Computed values

According to r2SCAN, a Ga atom (bonded to 5 O; to 6 O without the defect; 2.41 Å from the defect) at an O vacancy holding one H (charge -1; as H on metal; the missing O was bonded to 3 Ga; nearest metals Ga at 1.5 Å, Ga at 2.1 Å, Ga at 2.4 Å, Ga at 3.7 Å and Ga at 3.8 Å) in non-crystalline In–Ga–Zn oxide with [In]:[Ga]:[Zn] = 1:4:1 (remark: not checked against measurements; a learned potential made the glass; metals trap two of the electrons, and in HSE06 such forms are almost never as stable as charge +1; without the cell's charged background, about 0.2 eV higher per unit of positive charge; with the core hole its sign may differ) has an initial-state chemical shift of the Ga 1s binding energy from its mean in the defect-free film of 0.01 eV and an initial-state Ga 1s core-level shift (CLS) from the same atom's binding energy in the pristine structure of 0.18 eV.

At the r2SCAN level, a Ga atom (bonded to 4 O; 2.47 Å from the defect) at interstitial H (charge -1; as a hydroxyl; nearest metals Ga at 2.4 Å, Ga at 2.5 Å, Ga at 2.6 Å, Ga at 2.6 Å and Ga at 2.9 Å) in amorphous ternary oxide containing gallium and zinc in a mole ratio of 5 to 1 (remark: not checked against measurements; a learned potential made the glass; metals trap two of the electrons; includes a lasting rearrangement of the glass; without the cell's charged background, about 0.2 eV higher per unit of positive charge; with the core hole its sign may differ) shows an initial-state chemical shift of the Ga 1s binding energy from its mean in the defect-free film of -0.09 eV and an initial-state Ga 1s core-level shift (CLS) from the same atom's binding energy in the pristine structure of 0.33 eV.